Simulation summary

| crystal | space group | case | method | result |
|---|---|---|---|---|
| Ba₅Sn₆O₁₅ | P3̄m1, no. 164 | - | r²SCAN+rVV10 | atomic volume 16.2 A^3/atom |
| WBO₄ | Amm2, no. 38 | - | DFT-r2SCAN | incompressibility 190 GPa |
| CaGe₂(112̄2) surface | P3̄m1, no. 164 | - | DFT-r2SCAN | work function 3.43 eV |
| TiTaO₃N | P2₁, no. 4 | - | r²SCANh | calculated minimum vertical gap between the valence and conduction bands 3.48 eV; calculated band gap including spin-orbit coupling 3.35 eV; crystallographic density Dx 7.93 g/cm^3; ΔE vs. competing phases 54 meV per atom |
| Mg₃WO₂(OH)₂S₂ | P3m1, no. 156 | - | DFT-r2SCAN | optical dielectric constant calculated with r2SCAN 5.63 |
| Tb5YN4 | P-3m1 | - | DFT-r2SCAN | ΔE vs. competing phases 30 meV per atom; density of states at the Fermi level 0.24 per eV per atom |
| BeGa₂GeN₄ | Pmn2₁, no. 31 | temperature: 300, mass of: Be, mass: 24.3 | Boltzmann equation in r²SCAN, with Be's mass set to 24.3 | r2SCAN Boltzmann-transport lattice thermal conductivity κ_lat at 300 K, averaged over x, y and z, with the mass of one element artificially changed 70.27 W/m·K; lattice thermal conductivity along the most conductive direction at 300 K (BTE, r2SCAN, atomic mass of one element changed) 76.66 W/m·K; lattice thermal conductivity along the least conductive direction at 300 K (BTE, r2SCAN, one element's atomic mass modified) 62.05 W/m·K; ratio of κph along the most conductive direction to that along the least conductive at 300 K with one element assigned a different mass (Boltzmann transport, r²SCAN meta-GGA) 1.24; κ_lat (avg., isotopically pure, 300 K, r2SCAN-BTE, mass of one element modified) 73.93 W/m·K; average frequency-normalised phonon broadening at 300 K from Boltzmann transport in r2SCAN with a modified mass for one element 0.43 % |
| Ca₂Pd₆Be | Fm3̄m, no. 225 | - | DFT-r2SCAN | magnetic moment 0.00 μ_B/atom |
| LiMgPdSn-type VMnCoAl | - | - | DFT-HSE06 | calculated VBM–CBM gap 1.17 eV |
| Mg2ScNbO6 | R3 | - | DFT-r2SCAN | crystallographic density Dx 4.28 g/cm^3; ΔE vs. competing phases 21 meV per atom; cohesive energy 6.29 eV/atom |
| Mg₃ZnSb₄ | P2₁, no. 4 | - | r²SCAN+rVV10 | atomic volume 27.1 A^3/atom |
| BaSi₂PN₅ | P2₁2₁2₁, no. 19 | - | r²SCAN+rVV10 | shear modulus μ 99 GPa; modulus of elasticity in tension 252 GPa |